Calculated properties

ordered Pd$_{3}$AuZn$_{1.5}$Cd$_{0.5}$ [I4mm] by DFT (PBEsol) -> formation energy -0.4 eV atom⁻¹
LuInSb$_{2}$O$_{8}$ [Cm] by r2SCAN+D3(BJ)-ATM -> CBM effective mass 0.34 m_e
Sr2SbBr [I41/amd] by DFT (PBEsol) (remark: doubtful) -> average high-frequency dielectric constant 7.375, orientationally averaged refractive index in the long-wavelength limit 2.716
Nb2MoS5Se [Cm] by rVV10 -> lowest optical-branch frequency at the BZ center (negative for an imaginary mode) 95.62 cm-1